DFT results

Ir on C's site in 4H-SiC (space group P63mc) (4H polytype, quasi-cubic (k) C site, charge +1) was studied in r²SCAN + T-matrix (remark: not checked against measurements; the defect's scattering is probably a little low; a charged defect's resonance can depend on the cell's size), where its lowest resonance frequency in phonon scattering from the phase shifts, including broad resonances equals 2.3 THz.